HgSnAs2 (#122) was studied in Boltzmann equation in r2SCAN+rVV10 (remark: without scattering by electrons), where its mean lattice thermal conductivity in r2SCAN with dispersion forces at 300 K in grains of 20 nm equals 0.550 W/(m K).